First-principles data

With EAM (force field), we obtain for Ag1 Al1 Cu1 Ni1 (space group Pmmm, #47) ((001) in-plane biaxial strain of +1%) (remark: doubtful: it relaxed to a cell whose proportions differ from the given one's by over 8%) an E_strained − E_unstrained of 0.932 meV atom⁻¹ and a mean in-plane stress (negative in compression) of 1.002 GPa.

With PET-OMAD-S (machine-learned potential), we obtain for Ca1 O2 Zn1 (space group Pmmn, #59) (+2.4% (001) biaxial strain, out-of-plane dimension fixed) an E_strained − E_unstrained of 12.70 meV atom⁻¹ and a mean in-plane stress (negative in compression) of 7.016 GPa.

With DFT-PBEsol, we obtain for B1 C1 Fe1 Hf1 (space group P4/nmm, #129) (+4.5% (001) biaxial strain, out-of-plane dimension fixed) (remark: not the ground state) an E_strained − E_unstrained of 70.30 meV atom⁻¹ and a mean in-plane stress (negative in compression) of 21.61 GPa.

Calculations on pyrochlore Y₂Mo₂O₇ ((001) in-plane biaxial strain of +2%) with MACE-MPA-0 (machine-learned potential) yield an E_strained − E_unstrained of 9.181 meV atom⁻¹ and a mean in-plane stress (negative in compression) of 5.641 GPa.

Calculations on Ag2 Al1 Zn5 (space group Pbam, #55) ((010) in-plane biaxial strain of +2%) with DFT-PBEsol (remark: doubtful) yield an E_strained − E_unstrained of 3.737 meV atom⁻¹.

Calculations on TiVO4 (space group I41md) (-1% uniaxial strain along [100]) with DFT-r2SCAN (remark: doubtful: the reference from which the result counts may be unsound) yield an E_strained − E_unstrained of -0.991 meV atom⁻¹.

Calculations on Al1 As6 B1 Ga4 (space group P3m1, #156) ((112̄0) in-plane biaxial strain of -2%) with vdW-DF2 yield an E_strained − E_unstrained of 7.395 meV atom⁻¹ and a mean in-plane stress (negative in compression) of -2.548 GPa.

With MACE-MPA-0 (machine-learned potential), we obtain for Fe1 P4 Ru1 (space group P2/m, #10) (+2% (001) biaxial strain, out-of-plane dimension fixed) an E_strained − E_unstrained of 14.05 meV atom⁻¹ and a mean in-plane stress (negative in compression) of 7.743 GPa.

Calculations on Y3TaO7 (space group Cmcm) (+2.25% shear strain between [001] and [100]) with PET-OMAD-S (machine-learned potential) yield an E_strained − E_unstrained of 1.934 meV atom⁻¹ and a τ of 2.125 GPa.

With MACE-MPA-0 (machine-learned potential), we obtain for Co2 Ga1 Hf2 Pt2 Zn1 (space group P4̄m2, #115) (+2.25% [110] uniaxial strain, lateral dimensions fixed) an E_strained − E_unstrained of 3.800 meV atom⁻¹ and a uniaxial stress σ (positive in tension) of 3.521 GPa.

Calculations on Re1 S1 Te1 (space group F4̄3m, #216) ((111) in-plane biaxial strain of +1%) with DFT-r2SCAN yield an E_strained − E_unstrained of 2.227 meV atom⁻¹ and a mean in-plane stress (negative in compression) of 1.621 GPa.

Calculations on MgHg3S4 (space group R3m) (+1.5% biaxial strain in the (11-20) plane) with SevenNet-0 (machine-learned potential) yield an E_strained − E_unstrained of 2.465 meV atom⁻¹ and a mean in-plane stress (negative in compression) of 1.038 GPa.